ZrTiVN3 (P3m1), +1.6% biaxial strain in the (0001) plane by PBEsol => electronic DOS in a window of about ±0.2 eV centered on the Fermi energy 0.530 states/eV per atom, energy difference ΔE with respect to the unstrained lattice 7.264 meV/atom, mean in-plane stress σ_∥ (positive = tensile) 7.226 GPa
Co3PtCu3 (R3m) by PBEsol => electronic DOS in a window of about ±0.2 eV centered on the Fermi energy 1.000 states/eV per atom, electron spin polarization in an energy window around E_F -67.40 %, maximum local spin moment 1.689 μ_B
CrPd4Au3 (I4/mmm), spins antiparallel between neighbouring (110) planes by r2SCAN (remark: doubtful: it includes the strain energy of another functional's geometry) => energy difference ΔE relative to the ferromagnetically initialised solution -5.12 meV per Cr atom
HfCo2Al5 (I4/mmm) by PET-OMat-S (machine-learned potential) => incompressibility 126 GPa
CdLa2MnO6 (R-3) by PBEsol => lowest zone-center optical phonon frequency (negative if imaginary) 96.99 cm^-1
RbYS2 (R-3m) by PBEsol (remark: without LO-TO splitting) => highest-frequency Γ mode without LO–TO splitting 269 cm^-1
YScGaN3 (Imm2), at 2.5 GPa by r2SCAN => volume 11.8 Å³ per atom
Tl6WO12 (R-3) by PBEsol => calculated minimum direct energy gap 0.205 eV